tetragonal cesium metatantalate (CsTaO$_3$) [No. 99]
functional: r2SCAN, for one domain at 0 K
magnitude of d$_{33}$ along [001]: 6.5 pC/N

hexagonal BrGeSi [No. 194]
functional: r2SCAN
formation energy from the elements: -0.3 eV/atom

monoclinic sodium carbodiimide (Na$_2$CN$_2$) [No. 12]
functional: r2SCAN
density ρ: 2.25 g/cm^3
ΔE vs. competing phases: -163 meV atom⁻¹
energy of cohesion: 4.46 eV/atom

ZrCoBi [F-43m], temperature: 900, bands: hse06, carriers: holes, doping: 19
functional: r2SCAN's bands fitted to HSE06's (with spin-orbit coupling)
HSE06+SOC band gap of the bands used: 1.24 eV

Zr3NiO [Cmcm]
functional: r2SCAN
density ρ: 7.21 g/cm^3
ΔE vs. competing phases: -25 meV atom⁻¹
energy of cohesion: 6.31 eV/atom
DOS at E$_F$: 0.63 per eV per atom

(2 0 1) cubic IrPS surface [No. 198]
functional: r2SCAN+rVV10
E$_{surf}$: 2.3 J m-2

imiterite (Ag$_2$HgS$_2$)
functional: r2SCAN
bulk elastic modulus: 60 GPa

monoclinic cobalt monogermanide
functional: r2SCAN
shear modulus of elasticity: 96 GPa
modulus of elasticity: 242 GPa

tetragonal hafnium beryllium silicide (HfBeSi) [No. 109]
functional: r2SCAN+rVV10
density ρ: 8.53 g/cm^3
ΔE vs. competing phases: 7 meV atom⁻¹
energy of cohesion: 5.82 eV/atom
DOS at E$_F$: 0.06 per eV per atom

TlV3O8 [P21/m], temperature: 300
functional: HSE06
phonon thermal conductivity in the direction of highest conductivity at 300 K from HSE06 Boltzmann transport calculations: 1.40 W/m·K
κ$_L$,avg (300 K, isotopically pure, BTE, HSE06): 0.96 W/m·K
4ph share of the total scattering rate of heat-carrying phonons at 300 K (HSE06 phonon BTE): 13.4 %
phonon MFP at 50% of cumulative κ$_L$ at 300 K from the HSE06 Boltzmann transport equation: 1.4 nm
lattice thermal conductivity along the a axis at 300 K from the Boltzmann transport equation with HSE06: 1.12 W/m·K
lattice thermal conductivity along the b axis at 300 K from the Boltzmann transport equation with HSE06: 1.40 W/m·K

CaPo [Fm-3m]
functional: r2SCAN+rVV10
calculated min. direct gap: 2.49 eV

orthorhombic BaGeN$_5$PSn [No. 19], wavelength: 248, thickness: 2000, diameter: 50, bias: 3, gap: HSE06, bands: semilocal
functional: a photodiode's simulation (drift-diffusion, with HSE06's gap and AMSET on r2SCAN's bands)
photodiode f$_{3dB}$: 4.07 GHz
photodiode quantum efficiency (QE) at 248 nm: 100 %
bandwidth × quantum efficiency: 4.07 GHz
photodiode saturation current density: 257.4 A/cm²

tetragonal yttrium cobalt germanide (YCoGe) [No. 129]
functional: r2SCAN
site magnetic moment (max.): 1.40 Bohr magnetons
net magnetization: 0.00 T
absolute DOS spin polarization at E$_F$: 0.00 %
energy by which FM order is favored over the best competing order: -39 meV per magnetic atom

LiTaWO6 [R3]
functional: r2SCAN
hydrostatic piezoelectric charge coefficient: 8.5 pC/N
algebraically smallest principal piezoelectric strain constant under a polar-axis field: -0.5 pC/N
highest piezoelectric charge constant in shear: 112.2 pC/N
highest piezoelectric coupling k² for thickness-shear vibration: 58.6 %

wurtzite boron monoarsenide, temperature: 300
functional: r2SCAN+rVV10
lattice thermal conductivity along the most conductive direction at 300 K (BTE, r2SCAN): 1161.07 W/m·K
average lattice thermal conductivity κ$_L$ at 300 K without isotope scattering (Boltzmann transport equation, r2SCAN): 1226.43 W/m·K
four-phonon (4ph) share of scattering among the phonons responsible for heat transport at 300 K from the Peierls–Boltzmann equation in r2SCAN: 24.2 %
phonon mean free path at 50% cumulative lattice thermal conductivity at 300 K (BTE, r2SCAN): 1020.4 nm
κ$_L$ along a at 300 K (BTE, r2SCAN): 1161.07 W/m·K
b-axis lattice thermal conductivity at 300 K from the Boltzmann transport equation with r2SCAN: 1161.07 W/m·K
experimental value: BAs (zincblende, F-43m): thermal conductivity = 1300 W/(m K) (single crystal, 298 K, nearly defect-free)

tetragonal Be$_2$C$_3$Si$_2$ [No. 137]
functional: DD-r2SCANH
DD-r²SCANH E$_g$(min. direct) − E$_g$(fundamental): 0.15 eV

LiNiO2 [C2/m], temperature: 300
functional: r2SCAN+U
four-phonon contribution to the total scattering rate of heat-carrying phonons at 300 K (BTE, r2SCAN+U): 11.6 %
phonon mean free path at 50% cumulative lattice thermal conductivity at 300 K (BTE, r2SCAN+U): 13.6 nm
gain in phonon thermal conductivity at 300 K with a single isotope per element (r2SCAN with a Hubbard U): 2.9 %

orthorhombic copper palladium oxide (CuPdO$_2$) [No. 53], temperature: 300
functional: Boltzmann equation in PET-MAD, on a structure that the potential relaxed and DFT didn't
mean phonon thermal conductivity κ$_{ph}$ at 300 K from the Peierls-Boltzmann equation with a learned interatomic potential: 35.61 W/m·K
largest principal value of the lattice thermal conductivity tensor at 300 K (machine learning interatomic potential, phonon BTE): 37.78 W/m·K
lattice thermal conductivity along the least conductive direction at 300 K (BTE, machine-learned potential): 32.05 W/m·K
lattice thermal conductivity anisotropy ratio κ$_{max}$/κ$_{min}$ at 300 K (BTE, machine-learned potential): 1.18
isotropic average of κ$_l$ at 300 K in the absence of isotopic disorder (MLFF-based Boltzmann transport calculation): 37.17 W/m·K
average fractional linewidth Γ/ω at T = 300 K from the phonon BTE with an ML potential: 0.93 %

Li3Zr4Ni4In3Sn [R3m]
functional: HSE06
formation energy from the elements: -0.5 eV/atom

MgZnS2 [P-4m2]
functional: HSE06
formation energy from the elements: -1.3 eV/atom

monoclinic SeTe$_2$ [No. 14], temperature: 300, bands: hse06, carriers: holes, doping: 19
functional: AMSET without the carriers' screening of phonons (r2SCAN's bands fitted to HSE06's, with spin-orbit coupling)
AMSET hole drift mobility at T = 300 K: 41 cm2/V·s
μ$_h$ (AMSET, 300 K, second-best axis): 45 cm2/V·s
POP share of the total hole scattering rate at 300 K (pure crystal): 91 %
polar optical phonon scattering rate of holes in the pure crystal at 300 K: 56.4 per ps
AMSET carrier mobility at a p-type doping level of 10¹⁹ cm⁻³ and T = 300 K: 33 cm2/V·s
electrical conductivity σ computed with AMSET for 10¹⁹ cm⁻³ hole doping at 300 K: 53 S/cm

monoclinic O$_8$Si$_3$Th [No. 12]
functional: HSE06
calculated bandgap energy: 6.2 eV

monoclinic B$_3$CuI$_2$LiN$_3$ [No. 3]
functional: an independent-particle absorption spectrum (r2SCAN+rVV10, shifted to HSE06's gap)
calculated blueshift of the optical absorption onset from the electronic band gap: 0.17 eV
refractive-index anisotropy at 589 nm: 0.131
real part of the complex refractive index at 589 nm: 2.00

triclinic magnesium iridium technetium oxide (Mg$_2$IrTcO$_6$) [No. 1]
functional: r2SCAN
bulk elastic modulus: 180 GPa